With PBEsol, we obtain for the band of the Sn-H stretch of SnH3 bonded to Ge (one mode per cell) at the reacting site after the step SnH4(g) → SnH3* + H* (at neighbouring atoms of two dimers in one row (bare Ge and bare Ge)) on clean Si(001)-(2×1) surface (2.4 nm² cell) (remark: not checked against measurements; the product may have lower forms) an IR intensity per cell from the dynamic dipole normal to the surface of 7.0 km/mol.

With rev-vdW-DF2, we obtain for the band of the antisymmetric N-H stretch of NH2 bonded to Si (one mode per cell) at the reacting site before the step N-H* + N-HfCl3* → (N)2HfCl2* + HCl (earlier: HfCl4 binds at N-H and loses Cl as HCl) on β-Si3N4(0001) with 6.0 NH2 and 6.0 NH per nm² (1.5 nm² cell) (remark: not checked against measurements) an IR intensity per cell from the dynamic dipole normal to the surface of 1.3 km/mol.

With rev-vdW-DF2, we obtain for the band of the bend of OH bonded to Si (the highest in wavenumber of 3 such; one mode per cell) at the reacting site before the step O-H* + O-Hf(OH)3* → (O)2Hf(OH)2* + H2O (earlier: HfCl4 binds at O-H and loses Cl as HCl, then H2O replaces the grafted group's Cl with OH, releasing HCl (three times)) on a-SiO$_2$ with 4.1 surface OH sites per nm² (1.5 nm² cell) (remark: not checked against measurements; one small patch, and a learned potential made the glass) an IR intensity per cell from the dynamic dipole normal to the surface of 0.1 km/mol.

With PBEsol, we obtain for the band of the rock of SiH2 bonded to Cl and O (mixed with the antisymmetric Al-O stretch of O bonded to two Al and Si; one mode per cell) at the reacting site after the step O-H* + SiH2Cl2 → O-SiH2Cl* + HCl on hydroxyl-terminated α-Al$_2$O$_3$(0001) (15.3 μ-OH/nm²) (1.4 nm² cell) (remark: not checked against measurements; the product may have lower forms; rough, from few k-points) an integrated IR absorption intensity per cell, summed over both in-plane polarisations of 170 km/mol.

With r2SCAN+rVV10, we obtain for the band of the umbrella of CH3 bonded to Si (one mode per cell) at the reacting site after the step SiHMe3 → SiMe3* + H* on bare (0001)-oriented Ru (1.0 nm² cell) (remark: not checked against measurements; the product may have lower forms) an IR intensity per cell from the dynamic dipole normal to the surface of 1.7 km/mol.

Calculations on the band of the antisymmetric deformation of CH3 bonded to O (2 modes per cell) at the reacting site before the step OMe* + H* → MeOH (earlier: MeOH dissociates at a bond to H) on bare (111)-oriented Ir (1.0 nm² cell) with r2SCAN+rVV10 (remark: not checked against measurements) yield an IR intensity per cell from the dynamic dipole normal to the surface of 1.6 km/mol.

With PBEsol, we obtain for the band of the umbrella of CH3 bonded to C (mixed with the bend of CH bonded to two C and Ru; C-C stretch of CH bonded to two C and Ru; one mode per cell) at the reacting site after the step O-H* + Ru(EtCp)(dmpd) → O-Ru(EtCp)* + Hdmpd (dmpd = 2,4-dimethylpentadienyl) on hydroxylated m-HfO$_2$(-111) (2.3 terminal OH and 2.3 μ-OH per nm²) (1.3 nm² cell) (remark: not checked against measurements; the product may have lower forms) an IR intensity per cell from the dynamic dipole normal to the surface of 0.8 km/mol.

Calculations on the band of the bend of NH bonded to two Mo and N (the higher in wavenumber of 2 such; one mode per cell) at the reacting site after the step N2H4 → NHNH2* + H* (N2H4 dissociates at a bond to H) on O/Mo(110) (2×1), 0.5 ML in threefold hollow sites (1.1 nm² cell) with rev-vdW-DF2 (remark: not checked against measurements; the product may have lower forms) yield an IR intensity per cell from the dynamic dipole normal to the surface of 0.0 km/mol.